Computed values

| Formula | Symmetry | Functional | Result |
|---|---|---|---|
| ZrTa2Ru3 | P4/mmm | DFT (r2SCAN) | mean Bader charge (Zr) 1.43 e; mean Bader charge (Ta) 1.27 e; mean Bader charge (Ru) -1.33 e |
| Fe3VSc2 | P63/mmc | DFT (r2SCAN) | states at the Fermi level per eV per atom of its element (Sc 3d) 0.55; states at the Fermi level per eV per atom of its element (V 3d) 0.94; states at the Fermi level per eV per atom of its element (Fe 3d) 0.49 |
| SnZr4C2P | P-6m2 | DFT (r2SCAN) | plasma frequency 3.07 eV; rms Fermi velocity 4.87 ×10⁵ m/s; resistivity times mean free path 26.7 ×10⁻¹⁶ Ω m²; lowest plasma frequency 1.57 eV; highest plasma frequency 3.60 eV; resistivity times mean free path along best axis 20.3 ×10⁻¹⁶ Ω m² |
| Ir3Mn2La | P6/mmm | DFT (r2SCAN) | quadrupole coupling size (Mn) 40.2 MHz; highest NQR line (Mn) 12.1 MHz |
| CaNi5Al7 | Imm2 | DFT (r2SCAN) | bulk modulus 131 GPa |
| ordered Na0.5Li0.5YbF4 | Cmcm | DFT (r2SCAN) | magnetisation 0.16 T |
| α-ThSi2-type LaSi2 | I41/amd | DFT (r2SCAN) | nearest neighbours (Si–Si) 2.33 Å; nearest neighbours (La–Si) 3.14 Å |
| CoMnW | Imma | DFT (r2SCAN) | field gradient Vzz (W) -6.20 ×10²¹ V/m²; field gradient's asymmetry (W) 0.72; field gradient Vzz (Mn) 1.89 ×10²¹ V/m²; field gradient's asymmetry (Mn) 0.27; quadrupole coupling size (Mn) 15.1 MHz; highest NQR line (Mn) 4.47 MHz |